First-principles data

At the SOGGA level, the (010) surface of V3Ti5C2N2 [#8] (6.8 Å film) shows a work function φ of 3.54 eV.
According to v2-sregTM, the (001) surface of scandium indium oxide Sc4In2O [#139] (22.6 Å film) has a work function φ of 3.65 eV.